First-principles data

| compound | symmetry | method | formation energy per atom [eV per atom] |
|---|---|---|---|
| AgTiO(AsO4) | C2/c | r²SCAN | -1.88 |